When a lanthanum–indium defect pair (La_Hf–In_Hf) in monoclinic HfO2 (charge -1, spin 1/2, about C1 symmetry, nucleus: Hf with 7 O at 2.05 to 2.21 Å, 2.18 Å from the atom with the most spin) is calculated with HSE06 hybrid DFT (remark: this charge is never the stable one; the isotropic part lacks core polarization), the principal component of A(¹⁷⁷Hf) with the smallest absolute value is -8.33 MHz, the ¹⁷⁷Hf HFC principal value Aii (second largest in magnitude) is -8.77 MHz and the ¹⁷⁷Hf A-tensor eigenvalue of largest magnitude is -9.89 MHz.